First-principles data

Crystal, Symmetry, Case, Theory, Strain normal to the (0001) plane [%]
Sb2S2Se, R-3m, -2.25% biaxial strain in the (0001) plane, HSE06+D3, 1.959
TiMoGeC3, P3m1, +0.8% biaxial strain in the (0001) plane, DFT (r2SCAN), -0.712
ordered AlP0.5As0.5, R3m, +0.75% biaxial strain in the (0001) plane, DFT (r2SCAN), -0.368
Se4O9, R-3, -3% biaxial strain in the (0001) plane, r2SCAN+D3(BJ), 1.454
Sc5Al2N7, R-3m, +1.5% biaxial strain in the (0001) plane, DFT (r2SCAN), -0.557
ordered MoS0.5Se0.5Te, R3m, +1.2% biaxial strain in the (0001) plane, r2SCAN+rVV10, -0.795
Sn7Ge4Si, P3m1, +1.6% biaxial strain in the (0001) plane, DFT (r2SCAN), -0.804
ordered Hf0.5Zr0.5SeTe, P-3m1, -1% biaxial strain in the (0001) plane, r2SCAN+D3(BJ), 0.446
GePTe3, R-3, -1.5% biaxial strain in the (0001) plane, rVV10, 2.136
NaScBi2O6, R3, -3% biaxial strain in the (0001) plane, DFT (r2SCAN), 3.392
Ge4C, R3m, +3% biaxial strain in the (0001) plane, DFT (r2SCAN), -0.960
BaCdOSe, P6_3mc, +1.5% biaxial strain in the (0001) plane, DFT (r2SCAN), -1.648